First-principles data

| compound | space group | system | functional | remark | result |
|---|---|---|---|---|---|
| InNi4Au | Cmmm | - | DFT-PBEsol | - | E_form -0.02 eV per atom |
| C14H8N2 | P21 | P = 1.5 GPa | PBEsol+D3(BJ) | doubtful: this method may have relaxed the cell to another structure than the given one | m_e* 2.19 m_e |